Simulation summary

Ziman's formula (on r²SCAN's electron-phonon coupling, with PBEsol's spin-orbit correction) gives TaMo2N [P4/nmm] (spin-orbit: if heavy) a rise of the phonon-limited resistivity with temperature at 300 K in r2SCAN, with any correction for spin-orbit coupling of 0.381 % per K.
Ziman's formula (on r²SCAN's electron-phonon coupling, with PBEsol's spin-orbit correction) gives LiPtCu<sub>6</sub> [Fm-3m, no. 225] (spin-orbit: if heavy) a rise of the phonon-limited resistivity with temperature at 300 K in r2SCAN, with any correction for spin-orbit coupling of 0.364 % per K.